First-principles data

compound & case & functional & remark & adsorption energy (negative if bound) [eV] \\
\hline
N₂O on the α-cristobalite SiO₂(101) facet with 4.9 Si–CH₃ moieties per nm² & intact molecule, surface coverage 0.61 nm^-2 & RPBE-D3//r2SCAN+rVV10 & not checked against measurements; at best metastable, as a reacted form is lower in r2SCAN+rVV10 & -0.22 \\
HBr on Si(100)-(2×1) bearing a NH₂–H pair on every dimer in the same-side (non-alternating) arrangement along the row & intact molecule, surface coverage 0.85 nm^-2 & ωB97M-V//r2SCAN+rVV10 & not checked against measurements; at best metastable, as a reacted form is lower in r2SCAN+rVV10 & -0.23 \\